Formula	Case	Theory	Remark	Distance from Au to C (the 4 nearest C) [Å]	Stretching force constant between Au and C (the 4 nearest C) [eV/Å²]
diamond (carbon)	substitutional gold impurity, neutral, 3 unpaired electrons	DFT-PBEsol	from a small supercell, whose images affect the defect strongly	1.89	25.1